Computed values

With r2SCAN+SOC, we obtain for the (110) surface of TaIr (P4/mmm) (4.0 Å film) a WF of 4.44 eV.